Compound & System & Method & Remark & Molecular adsorption energy, E(surface + molecule) − E(surface) − E(molecule) [eV] \\
\hline
OH-terminated amorphous SiO$_{2}$ (4.1 OH nm⁻²) & triisobutylaluminium adsorbed, surface cell area 1.45 nm² & HSE06-D3(BJ)//r²SCAN+rVV10 & not checked against measurements; one patch of a glass that a learned potential made; the slab has a lower form & -1.55 \\